DFT results

rev-vdW-DF2 run on the reaction CH3CH2OH* → CH3CH2O* + H* on Ru(0001) precovered with 5.9 Cl per nm², 1.02 nm² cell (remark: this method missed its lab check on clean surfaces' barriers) finished: forward activation barrier from the adsorbed reactant = 0.94 eV, E_TS − E(separately adsorbed products) = 0.91 eV, ΔE_a,app (covered − clean), with gas-phase reference states = 0.08 eV
rev-vdW-DF2 run on loss of one H atom from adsorbed CH3OH to the Ir(111) surface, leaving CH2OH* and H*, at an oxygen precoverage of 9.7 atoms per nm², surface cell area 1.03 nm² (remark: this method missed its lab check on clean surfaces' barriers; the layer rearranges into a higher form than its reference, and a lower one may exist; the barrier may be too high, as the path starts above the reactants' lowest state; the search may have missed a lower arrangement of the layer) finished: forward activation barrier from the adsorbed reactant = 1.29 eV, E_TS − E(separately adsorbed products) = 0.65 eV